Computed values

LDA gives a substitutional Nb impurity at the W site (site 3 of 3) in TaW3S4Se4 (space group #156) (on 1 of 9 sublattice sites) (remark: doubtful) a mean density of states in a window of roughly ±0.4 eV centred on E_F of 0.277 states/eV per atom.
r2SCAN gives Co7AuIn4 (space group P2/m) a mean density of states in a window of roughly ±0.4 eV centred on E_F of 0.806 states/eV per atom, a near-E_F spin polarization of -57.53 % and a maximum local spin moment of 2.241 μ_B.
PBEsol gives a substitutional B impurity at the P site in MnCoP (space group #62) (25% B substitution) a mean density of states in a window of roughly ±0.4 eV centred on E_F of 0.687 states/eV per atom, a near-E_F spin polarization of 0.75 %, a net spin magnetisation per cell of 11.17 μ_B and a maximum local spin moment of 2.496 μ_B.
PBEsol predicts that the neutral N vacancy (site 5 of 5) in Ga3Al3N5P (space group #156) (supercell size: 36 atoms) has a mean density of states in a window of roughly ±0.4 eV centred on E_F of 0.161 states/eV per atom.
optB88-vdW predicts that a neutral Sn interstitial in SnPtSe4 (space group #164) (supercell size: 24 atoms) has a mean density of states in a window of roughly ±0.4 eV centred on E_F of 0.338 states/eV per atom.
r2SCAN gives Sn2Ge5Si (space group #160) a mean density of states in a window of roughly ±0.4 eV centred on E_F of 0.053 states/eV per atom.
rSCAN predicts that CaCu5-type GdCo5 (remark: not the ground state) has a mean density of states in a window of roughly ±0.4 eV centred on E_F of 1.129 states/eV per atom, a near-E_F spin polarization of -73.22 % and a maximum local spin moment of 6.606 μ_B.
WC gives a 2D sheet of Fe2AsCl a mean density of states in a window of roughly ±0.4 eV centred on E_F of 0.477 states/eV per atom, a near-E_F spin polarization of 26.30 % and a maximum local spin moment of 2.359 μ_B.
optB88-vdW predicts that Ti3MoAl8 (space group Amm2) has a mean density of states in a window of roughly ±0.4 eV centred on E_F of 0.555 states/eV per atom.
PBE gives PdPtTe2 (space group Pm) a mean density of states in a window of roughly ±0.4 eV centred on E_F of 0.266 states/eV per atom.
PBEsol predicts that a substitutional Ag impurity at the Mg site in MgY2C2 (space group #187) (on 1 of 7 sublattice sites) (remark: doubtful: the average over energy may be far from the value at the Fermi level itself, and can even change the other way) has a mean density of states in a window of roughly ±0.4 eV centred on E_F of 0.306 states/eV per atom.
PBEsol predicts that a substitutional Ta impurity at the W site in NbW2CN2 (space group #187) (-2.4% biaxial strain in the (0001) plane (indexed on the ordered cell), 1 in 8) has a mean density of states in a window of roughly ±0.4 eV centred on E_F of 0.218 states/eV per atom.
PBEsol predicts that the neutral Pb vacancy (8-fold site) in Rh3Pb2Se2 (space group #166) (supercell size: 28 atoms) (remark: doubtful: the average over energy may be far from the value at the Fermi level itself, and can even change the other way) has a mean density of states in a window of roughly ±0.4 eV centred on E_F of 0.521 states/eV per atom.
PBE+D3(BJ) predicts that TiSTe (space group #156) has a mean density of states in a window of roughly ±0.4 eV centred on E_F of 0.437 states/eV per atom.
optB88-vdW predicts that tungsten monophosphide (space group #187) has a mean density of states in a window of roughly ±0.4 eV centred on E_F of 0.372 states/eV per atom.
PBEsol predicts that a sheet of Y2C2IBr has a mean density of states in a window of roughly ±0.4 eV centred on E_F of 0.269 states/eV per atom.
PBE gives Hf2S (space group P63/mmc) a mean density of states in a window of roughly ±0.4 eV centred on E_F of 0.429 states/eV per atom.
PBE predicts that Mn6IrPt (space group #187) (ε_biaxial = +1%, strain plane (0001)) has a mean density of states in a window of roughly ±0.4 eV centred on E_F of 0.922 states/eV per atom.
PBE predicts that a neutral Li-on-Mg antisite in LiCaMg2 (space group P4/mmm) (32-atom cell) has a mean density of states in a window of roughly ±0.4 eV centred on E_F of 0.620 states/eV per atom.
r2SCAN gives the neutral Ta vacancy (next to 12 Co, 3 Nb and 1 Ti) in TiTa2NbCo8 (space group #156) (supercell size: 36 atoms) (remark: doubtful) a mean density of states in a window of roughly ±0.4 eV centred on E_F of 1.149 states/eV per atom, a near-E_F spin polarization of -22.99 %, a net spin magnetisation per cell of 28.52 μ_B and a maximum local spin moment of 1.588 μ_B.
PBEsol predicts that PtNi3GeSi (space group #156) has a mean density of states in a window of roughly ±0.4 eV centred on E_F of 0.472 states/eV per atom.
PBEsol gives a substitutional As impurity at the Si site in Ta4C3Si (space group #194) (16.7% As substitution) a mean density of states in a window of roughly ±0.4 eV centred on E_F of 0.360 states/eV per atom.
PBE+D3(BJ) predicts that a substitutional Sb impurity at the Sn site in TaSn2Se6 (space group #164) (on 1 of 8 sublattice sites) has a mean density of states in a window of roughly ±0.4 eV centred on E_F of 0.299 states/eV per atom.
r2SCAN gives the neutral Ti vacancy (site 2 of 4) in HfTi7Si8 (space group #69) (supercell size: 32 atoms) a mean density of states in a window of roughly ±0.4 eV centred on E_F of 0.557 states/eV per atom.